Calculated properties

Ruddlesden–Popper Sr3Ti2O7 (I4/mmm), -1.5% biaxial strain in the (110) plane | DFT-HSE06 | calculated smallest valence-to-conduction band gap at the same k-point 3.695 eV
Li4HF3 (Pm-3m) | DFT-HSE06 | calculated smallest valence-to-conduction band gap at the same k-point 8.627 eV
SnPt3S4Se4 (P3m1), at 0.5 GPa | SCAN+rVV10 (remark: doubtful: the gap is so narrow that the bands may be crossed or inverted) | calculated smallest valence-to-conduction band gap at the same k-point 1.009 eV
β-Zn2V2O7 (C2/m), +5.4% shear strain between [010] and [100] | DFT-HSE06 | calculated smallest valence-to-conduction band gap at the same k-point 4.095 eV | mh* (harmonic average over directions) 1.869 m0 | E(ε) − E(0) -7.865 meV per atom | shear stress -0.716 GPa
WCl6 (P-31m) | BEEF-vdW | calculated smallest valence-to-conduction band gap at the same k-point 1.804 eV
K2AcBiTe4 (P2/m) | DFT-PBEsol | calculated smallest valence-to-conduction band gap at the same k-point 1.488 eV
Ba2Ge2AsP3 (C2), -1.6% uniaxial strain along [001] | DFT-HSE06 | calculated smallest valence-to-conduction band gap at the same k-point 1.510 eV | E(ε) − E(0) 1.733 meV per atom | uniaxial stress (tension positive) -1.276 GPa
ZnIn2SnN4 (Pm), on the lattice of ZnGa2SnN4 | HISS | calculated smallest valence-to-conduction band gap at the same k-point 1.900 eV